At the DFT (PBEsol) level, Ti3Nb2N5 [R-3m] shows a lattice parameter along the a axis of 3.005 Å, a unit cell dimension c of 37.52 Å, a theoretical density of 6.781 g/cm^3, an average nearest-neighbor distance of 2.127 Å, a shortest N–neighbor distance in the first coordination shell of 2.094 Å and a distance from nitrogen to the furthest atom in its first coordination sphere of 2.197 Å.
According to DFT (PBEsol), Si2GeO6 [C2] (under biaxial strain of +2.25% in the (001) plane) has a lattice parameter along the a axis of 8.853 Å, a b of 5.035 Å, a unit cell dimension c of 5.475 Å, a theoretical density of 3.059 g/cm^3, an average nearest-neighbor distance of 1.650 Å and an ε_zz (z normal to the (001) plane) of -0.854 %.
According to DFT (PBE), ZrGeSi4N8 [Pm] (under uniaxial strain of +3% in the [001] direction) has a lattice parameter along the a axis of 7.912 Å, a b of 3.025 Å, a unit cell dimension c of 8.197 Å, a theoretical density of 3.785 g/cm^3, an average nearest-neighbor distance of 1.780 Å and a shortest Ge–neighbor distance in the first coordination shell of 1.883 Å.
At the DFT (PBE) level, ZrTi3N4 [R-3m] shows a lattice parameter along the a axis of 3.070 Å, a unit cell dimension c of 30.08 Å, a theoretical density of 5.900 g/cm^3 and an average nearest-neighbor distance of 2.156 Å.
At the PBE+U level, Ba2CoO3 [C2/c] shows a lattice parameter along the a axis of 5.862 Å, a b of 11.53 Å, a unit cell dimension c of 12.60 Å and a ∠(a, c) of the conventional cell of 93.40 deg.
At the PBE+D3(BJ) level, In4Se3S [P3m1] (+1% biaxial strain in the (0001) plane) shows a lattice parameter along the a axis of 4.026 Å, a unit cell dimension c of 16.29 Å, a theoretical density of 5.289 g/cm^3, an average nearest-neighbor distance of 2.633 Å, a shortest Se–neighbor distance in the first coordination shell of 2.653 Å and a distance from selenium to the furthest atom in its first coordination sphere of 2.656 Å.
At the PBE+U level, CuHgMnF6 [P-31c] shows a lattice parameter along the a axis of 5.502 Å and a unit cell dimension c of 9.815 Å.
According to DFT (PBEsol), BC2N [Pmm2] has a lattice parameter along the a axis of 2.524 Å, a b of 2.549 Å, a unit cell dimension c of 3.625 Å, a theoretical density of 3.478 g/cm^3 and an average nearest-neighbor distance of 1.543 Å.
According to r2SCAN meta-GGA, divanadium pentoxide [I4/mmm] (under 10 GPa) has a lattice parameter along the a axis of 4.906 Å, a unit cell dimension c of 8.296 Å, a theoretical density of 3.025 g/cm^3, an average nearest-neighbor distance of 1.744 Å, a shortest O–neighbor distance in the first coordination shell of 1.705 Å and a distance from oxygen to the furthest atom in its first coordination sphere of 1.774 Å. In the lab, V2O5 (rhombic, Pmmn) at ambient pressure shows a density of 3.357 g/cm³ (291 K).
At the DFT (PBE) level, CsNaCl2 [R-3m] (under biaxial strain of +3% in the (0001) plane) shows a lattice parameter along the a axis of 4.577 Å, a unit cell dimension c of 22.19 Å, a theoretical density of 2.807 g/cm^3, an average nearest-neighbor distance of 3.133 Å, a shortest Cl–neighbor distance in the first coordination shell of 3.026 Å and a distance from chlorine to the furthest atom in its first coordination sphere of 3.026 Å.
At the DFT (PBE) level, Na3H6TaO7 [R3] shows a lattice parameter along the a axis of 8.750 Å, a unit cell dimension c of 7.941 Å, a theoretical density of 3.482 g/cm^3, an average nearest-neighbor distance of 1.469 Å, a shortest Na–neighbor distance in the first coordination shell of 2.360 Å and a distance from sodium to the furthest atom in its first coordination sphere of 2.534 Å.
According to DFT (PBE), Li2TaNbO6 [Amm2] (+1.5% biaxial strain in the (100) plane) has a lattice parameter along the a axis of 5.633 Å, a b of 6.735 Å, a unit cell dimension c of 7.748 Å, a theoretical density of 4.336 g/cm^3, an average nearest-neighbor distance of 1.917 Å and a shortest Li–neighbor distance in the first coordination shell of 2.003 Å.
According to DFT (PBEsol), Sr2HfTiO6 [I4/m] (under biaxial strain of +2.4% in the (001) plane) has a lattice parameter along the a axis of 5.735 Å, a unit cell dimension c of 7.936 Å, a theoretical density of 6.332 g/cm^3, an average nearest-neighbor distance of 2.114 Å, a shortest Ti–neighbor distance in the first coordination shell of 1.928 Å and a distance from titanium to the furthest atom in its first coordination sphere of 2.002 Å.
According to DFT (PBE), CoNiB [Ima2] (-0.5% biaxial strain in the (001) plane) has a lattice parameter along the a axis of 4.188 Å, a b of 4.949 Å, a unit cell dimension c of 5.002 Å, a theoretical density of 8.229 g/cm^3, an average nearest-neighbor distance of 2.111 Å and a shortest Ni–neighbor distance in the first coordination shell of 2.121 Å.
At the DFT (PBEsol) level, B1 lead monosulfide shows a lattice parameter along the a axis of 5.902 Å, a theoretical density of 7.731 g/cm^3 and an average nearest-neighbor distance of 2.951 Å. In experiments on PbS (Fm-3m), a = 5.94 Å (300 K) and the density is 7.6 g/cm³ (galena).
According to PBE+D3(BJ), MoSeTe [P6_3mc] (under biaxial strain of -0.8% in the (0001) plane) has a lattice parameter along the a axis of 3.353 Å, a unit cell dimension c of 13.19 Å, a theoretical density of 7.824 g/cm^3, an average nearest-neighbor distance of 2.588 Å, a shortest Mo–neighbor distance in the first coordination shell of 2.530 Å and a distance from molybdenum to the furthest atom in its first coordination sphere of 2.702 Å.